formula & system & method & remark & zero-point correction to the adsorption energy before reaction [eV] \\
\hline
hydroxylated α-cristobalite SiO$_{2}$(101) (single silanols, 4.9 OH/nm²) & reaction Al-O-H* + Zr(NMe2)4 → Al-O-Zr(NMe2)3* + HNMe2 (next cycle's ligand exchange; following O-H* + AlMe3 → O-AlMe2* + CH4 and then O-AlMe2* + H2O → O-AlMe(OH)* + CH4 and then O-AlMe(OH)* + H2O → O-Al(OH)2* + CH4; the grafted Al is bonded to one O and one OH of the surface), simulation box cross-sectional area: 1.63 nm2 & r²SCAN+rVV10 & includes a rearrangement of the surface; the starting surface has a lower form & 0.07 \\